{"formula": "substitutional vanadium on an palladium site in a-Pd80Si20", "case": "mean over sites", "xc": "PBEsol on r2SCAN geometries", "remark": "not checked against measurements; a learned potential made the glass; some hops differ from the host atom's; sites were chosen for an easy hop of the host's atom", "binding energy to a neighboring Pd vacancy (positive = attractive) [eV]": -0.15}